Experiment gives Fe3Pt (Pm-3m) an ordered moment of 2.7 μB (Cu3Au type, for Fe, 4.2 K, atomically ordered). With OFR2, we obtain for L12 Fe3Pt a density of states within about 0.4 eV of the Fermi energy of 1.053 states/eV per atom, a spin polarisation in the vicinity of the Fermi level of -48.48 % and a max. atomic spin moment m_s of 2.734 μB.
Calculations on a neutral O vacancy (5-fold site) in K3Mn2O8 in R-3m (26-atom cell, from the pure elements) with r2SCAN meta-GGA yield a formation energy of 1.34 eV.
Calculations on Fe2RuNi2Cu in C2 with PET-OMat-S (machine-learned potential) yield a compression modulus of 143 GPa.
With BEEF-vdW, we obtain for a (110)-oriented slab of MnPtCuAl (ca. 11 Å thick, outermost aluminum exchanged for indium) a work function φ of 4.58 eV.